r2SCANh gives HfZrMo4O16 in C2/m (remark: doubtful: it includes the strain energy of another functional's geometry) a ΔE_mix vs. C2/m ZrMo2O8 and C2/m HfMo2O8 of 0.150 meV/atom.